First-principles data

[r2SCAN] LaYGa2 (space group Fm-3m, #225): C_abs/V of a small sphere in water (400–700 nm) = 14 μm²/μm³, C_abs/V of a small sphere in water (700–1350 nm) = 2.9 μm²/μm³
[r2SCAN+rVV10] BiGeTe3 (space group P21/m): C_abs/V of a small sphere in water (400–700 nm) = 6.4 μm²/μm³, C_abs/V of a small sphere in water (700–1350 nm) = 4.0 μm²/μm³